DFT results

Within sX-LDA, KBaAs (P6_3/mmc) is found to have a calculated band gap of 0.7 eV.